Calculated properties

O diffusion into the Si-terminated NiSi2(111) surface, 2.0 O atoms/nm², from its most stable site on the surface to that up to 2.58 Å deep | RPBE on rescaled rev-vdW-DF2 geometries (remark: not checked against measurements) | overall activation energy (no ZPE): 1.94 eV
am-Ga2O3, Ga atom (bonded to 5 O; 3.88 Å from the defect) at interstitial H (charge +1; as a hydroxyl; nearest metals Ga at 2.4 Å, Ga at 2.5 Å, Ga at 2.6 Å, Ga at 2.7 Å and Ga at 3.2 Å) | r2SCAN (remark: such values missed their lab check; a learned potential made the glass) | ⁷¹Ga QCC (C_Q): -24.0 MHz | EFG tensor asymmetry: 0.38
α-cristobalite SiO2(101) with 4.9 single silanols per nm², surface O atom (bonded to Si; accepting an H bond from N, accepting 2 H bonds from O; level with the adsorbate-free surface's top heavy atom) beside reacted HNEt2 (turned into C4H12N (with H from the slab, with no bond to the surface)), coverage 0.61 per nm² | HSE06 ΔSCF on r2SCAN+rVV10 geometries (remark: its lab check passed, but had no case like this; other products may be lower) | O 1s core ionization energy (relative to the vacuum level of the surface with no adsorbate, calibrated using one experimental peak): 535.67 eV | XPS chemical shift of O 1s from the substrate component: -2.28 eV
amorphous In-Ga-Zn oxide (In:Ga:Zn = 1:3:6), In atom (bonded to 5 O; 3.06 Å from the defect) at interstitial H (charge -1; as H on metal; nearest metals Zn at 1.6 Å, Zn at 1.7 Å, Ga at 2.3 Å, Zn at 2.8 Å and In at 3.1 Å) | r2SCAN (remark: not checked against measurements; a learned potential made the glass; usually not the lowest form at this charge; without the cell's charged background, about 0.2 eV higher per unit of positive charge; with the core hole its sign may differ) | initial-state In 1s core-level binding energy shift relative to the In average in the defect-free film: 0.18 eV | defect-induced initial-state shift in the In 1s binding energy of the same atom: -0.04 eV
dissociative (e,2e) ionization of gas-phase Ru(CO)2(N2) to N2⁺ and neutral Ru(CO)2 | ωB97M-V//ωB97X-D3(BJ) (remark: not checked against measurements; unsure, as CCSD(T) disagrees) | thermochemical onset at 0 K: 16.73 eV
AlN(10-10) with 1 ML NH2 atop surface Al and 1 ML H atop surface N (one per site), band of the wag of NH2 bonded to Al and Hf (mixed with the twist of NH2 bonded to Al and Hf; one mode per cell) at the reacting site after the step N-H* + Hf(NMe2)4 → N-Hf(NMe2)3* + HNMe2, 0.9 nm² cell | r2SCAN+rVV10 (remark: noisy force constants; the product may have lower forms) | contribution of the assigned motion to the band: 57 %
gaseous CH2NHMe, name: methylaminomethyl radical | binary-encounter-Bethe (BEB) theory on Hartree-Fock orbitals with an ωB97M-V threshold (remark: not checked against measurements) | position of the maximum in the electron ionisation cross-section: 76 eV
4H-SiC (space group P63mc, no. 186), arsenic substitutional on silicon adjacent to interstitial oxygen, 4H polytype, charge -1, on the Si site with 4 C at 1.88 to 1.89 Å, atom: As with 4 C at 1.94 Å, part of the defect | PBEsol ΔSCF on r2SCAN geometries (remark: such values missed their lab check) | As 3d core-level shift with respect to As_Si in the +1 charge state: -0.79 eV
bixbyite In2O3, lithium substitutional on indium, charge -1, spin 1/2, on the In site with 6 O at a mean 2.19 Å, about C1 symmetry | r2SCAN on HSE06 geometries (remark: this charge is never the stable one) | sum of In atomic spin populations: -0.03 electrons | sum of Li atomic spin populations: 0.00 electrons | sum of O atomic spin populations: 1.03 electrons
gas-phase reaction SiCl3I → SiCl3 + I | PBE0-D3(BJ) | heat of reaction, ΔH, at 298 K: 292.5 kJ mol⁻¹ | ΔS_reaction (T = 298 K, P = 1 bar): 138 J/(mol K)
amorphous InGaZnO_x (In/Ga/Zn molar ratio 1/3/2), Ga atom (bonded to 4 O; 3.45 Å from the defect) at an O vacancy holding one H (charge +1; as H on metal; the missing O was bonded to 1 In, 1 Ga and 2 Zn; nearest metals Ga at 1.8 Å, Zn at 1.9 Å, In at 2.4 Å, Zn at 2.6 Å and Ga at 3.6 Å) | HSE06 on r2SCAN geometries (remark: such values missed their lab check; a learned potential made the glass) | ⁷¹Ga QCC (C_Q): 20.6 MHz
theta-Al2O3 (space group C2/m), vacancy of O, in its lowest form at each charge | HSE06 (remark: not checked against measurements) | lowest eigenvalue of the elastic dipole tensor in charge state 0 (positive for lattice expansion): -5.9 eV | second-largest principal component of the elastic dipole tensor for charge state 0 (positive if the defect expands the lattice): -1.4 eV | maximum eigenvalue of the elastic dipole tensor P_ij for q = 0 (positive = expansive): -0.3 eV
Al(NEt2)3 adsorbed on bare Cu(111), coverage 0.67 per nm², intact | r2SCAN+rVV10 (remark: this method missed its lab check; counts from the monomer, though the vapour can be largely dimers) | energy of adsorption, negative when adsorption is favorable: -2.14 eV
InGaZnO4 (amorphous, quench rate = 3 K/ps), 10 non-hydroxyl O atoms (those within 4 Å of the defect) at interstitial H (charge -1; as a hydroxyl; nearest metals Ga at 2.4 Å, Zn at 2.5 Å, Zn at 2.6 Å, In at 2.7 Å and In at 2.8 Å) | r2SCAN (remark: not checked against measurements; a learned potential made the glass; metals trap two of the electrons, and in HSE06 such forms are almost never as stable as charge +1; includes a lasting rearrangement of the glass; without the cell's charged background, about 0.2 eV higher per unit of positive charge) | initial-state contribution to the mean oxygen 1s binding-energy shift from the same atoms in the absence of the defect: -0.05 eV
elementary step AlH3I* → AlH2I* + H* on the Al-terminated (110) surface of γ-TiAl | rev-vdW-DF2 | Al-H bond length in the transition state (breaking bond): 2.29 Å | absolute value of the transition-state imaginary frequency, frozen slab: 438 cm-1 | net QTAIM charge on the adsorbate in the transition state: -1.99 e | ΔE_ZPE‡ for the forward reaction: -0.08 eV
Al0.83Sc0.17N (wurtzite), In content 2.08% of cation sites, stress-free, one quasi-random Al39Sc8InN48 cell, lowest unconstrained path found for polarization reversal in 48 formula units | r2SCAN+rVV10 | transition-state cell volume normalized per cation site: 22.36 Å^3 | saddle-point c/a ratio: 1.570 | calculated VBM–CBM gap (at the transition state): 3.59 eV